First-principles data

Calculations on the Sc₃PdAl₃Si₂(101̄0) surface (P6̄2m) (5.7 Å film) with r²SCAN+D3(BJ) yield a work function of 3.52 eV.